With r2SCAN, we obtain for Li2ScAlS4 in Imma a r2SCAN gap without the coupling of 2.15 eV.